We ran HSE06 hybrid DFT on Co2BaGe in P63/mmc, no. 194 (under an applied pressure of 3 GPa) (remark: doubtful) and found that its net magnetic moment is 0.9 μB per atom.
When AlNaSe2 in I-42d, no. 122 is calculated with r2SCAN meta-GGA (remark: doubtful: it includes the strain energy of another functional's geometry), the formation energy is -1.2 eV per atom.
When AgNCO in Pm, no. 6 (Pm ordering, 0% unlike pairs) is calculated with r2SCAN+D3(BJ), the density is 4.529 g/cm³ and the mean distance to the nearest neighbour is 1.486 Å.
We ran TASK on InSbS3 in P3m1, no. 156 (remark: doubtful) and found that its mean electron effective mass is 0.29 electron masses.
When Bi2Au2AgK2Fr in C2/m, no. 12 is calculated with HSE06 hybrid DFT, the volume is 35 Å³ per atom.
We ran r2SCAN+rVV10 on Cr2TiS6 in C2/m, no. 12 (+1.5% strain applied along the [010] axis) and found that its volume is 18 Å³ per atom.
When PtPd3CoNi5 in Pmm2, no. 25 is calculated with EAM (force field), the bulk modulus is 171 GPa.
When Ni4Co3Fe in Immm, no. 71 (ε_biax = -0.8% in the (100) plane) is calculated with MACE-MPA-0 (machine-learned potential), the volume is 11 Å³ per atom.